First-principles data

Formula  Symmetry  Case  Method  Result
Zn2Sc2O5  R3m  -  r2SCAN meta-GGA  E_f -2.77 eV per atom
PaAl2Ge  P4/mmm  -  r2SCAN meta-GGA  shear modulus μ 67 GPa; Young's modulus E 165 GPa
AgZn3  Pm-3m  (221) surface  r2SCAN meta-GGA  vacuum work function 4.37 eV
Ca6CBi2  Fm-3m  temperature: 300  DFT (PBEsol)  PBEsol-BTE ratio of four-phonon to total scattering for heat-transporting modes at T = 300 K 12.2 %; MFP above which phonons contribute half of κL at 300 K from the Boltzmann transport equation with PBEsol 21.5 nm
SbTe2  P21/c  -  r2SCAN+rVV10  density 6.13 g/cm^3; energy relative to competing phases 26 meV per atom; cohesion energy 2.68 eV per atom
TaIr3B4  P63/m  -  r2SCAN meta-GGA  B0 287 GPa
In3Ir5S12  Cc  -  HSE06 hybrid DFT  calculated minimum direct band gap 1.53 eV
Ag2AlBSe4  I-4  -  DD-RSH-CAM with spin-orbit coupling  calculated E_gap 2.78 eV
Pb2HfTiO6  P4mm  -  r2SCAN with the gap of HSE06, with independent particles  imaginary part of the film's refractive index at 532 nm 0.00; n_film(532 nm) 2.48
CsTlP2S6  Imm2  -  r2SCAN meta-GGA  magnetic moment per atom 0.00 μ_B/atom
YbNiC2  Amm2  -  DFT (PBEsol)  shear modulus μ 96 GPa; Young's modulus E 237 GPa
cesium tetrabromogallate  Pna21  (010) surface  r2SCAN meta-GGA  valence band maximum below the vacuum level 7.35 eV
Cu2MoO4  C2/c  temperature: 900, bands: hse06, carriers: electrons, doping: 19  strained cells' levels (r2SCAN, without spin-orbit coupling)  deformation potential constant E1 for electrons 1.6 eV
CsAgCuVTe4  Pna21  -  r2SCAN+rVV10  magnetic moment per atom 0.00 μ_B/atom
C10H8B2F2  P-1  -  r2SCAN+D4  shear modulus μ 5 GPa; Young's modulus E 13 GPa
NaLi2In3Se3S3  Cm  -  HSE06 with spin-orbit coupling where it matters, over all directions  conduction-band effective mass 0.40 m_e